Calculated properties

| crystal | space group | case | functional | remark | formation enthalpy [eV atom⁻¹] |
|---|---|---|---|---|---|
| AlGa₃Ge₄Se₄ | Pm | - | rVV10 | - | -0.40 |
| VPd₂Au₂ | I4/mmm | - | r2SCAN+SOC | - | -0.16 |
| Sc₂Pd₂Ge | C2/c | - | r2SCAN | - | -0.93 |
| Mg₂NiBr₆ | C2/m | - | rVV10 | - | -1.40 |
| MgZn₂Al₃Sb₃Te₃ | Cm | - | PBEsol+D3(BJ) | doubtful: it includes the strain energy of another functional's geometry | -0.22 |
| A15 Ti₃Pt | - | - | rev-vdW-DF2 | - | -0.67 |
| NiCu₄Al₂ | Cm | - | SevenNet-0 (machine-learned potential) | - | -0.24 |
| W3RuIr2 | P4/mmm | - | PET-OMat-S (machine-learned potential) | - | -0.17 |
| VPtSe₄ | C2/m | sheet, 1-layer | rVV10 | - | -0.33 |
| ordered In₀.₅Ga₀.₅Se | Imm2 | - | rev-vdW-DF2 | - | -0.51 |
| Mg2Sc4SnSi3 | Amm2 | - | SCAN+rVV10 | doubtful: it includes the strain energy of another functional's geometry | -0.67 |
| Rb₂InBr₅ | P4/mmm | - | LDA | doubtful: it includes the strain energy of another functional's geometry | -1.54 |